First-principles data

optB86b-vdW run on monolayer CdCl₂ on monolayer HfSe₂ (parallel, AbC AbC → AbC BcA sliding), sites lettered from the bottom, anions in capitals, strained to a common lattice (remark: not checked against measurements) finished: unit-cell parameter = 3.757 angstrom, Δ(V_vac,top − V_vac,bottom) = -37.9 mV, switchable vertical polarization in 2D (half the absolute difference in areal dipole density between the two states) = 0.168 pC/m
r2SCAN+rVV10 run on AbbA BccB → AbbA CaaC sliding transition in GaSe-type In₂SSe bilayers with S faces at the interface (Se-In-In-S below, S-In-In-Se above), sites lettered from the bottom, anions in capitals (remark: not checked against measurements) finished: a (fixed at the monolayer value) = 3.930 angstrom, magnitude of the electrostatic potential step across a lone GaSe-type In2SSe layer on this lattice = 0.173 V, Δ(V_vac,top − V_vac,bottom) = -68.5 mV, switchable vertical polarization in 2D (half the absolute difference in areal dipole density between the two states) = 0.303 pC/m, energy per unit area required to separate the layers = 15.23 meV/Å^2, energy barrier for interlayer sliding = 22.61 meV per unit cell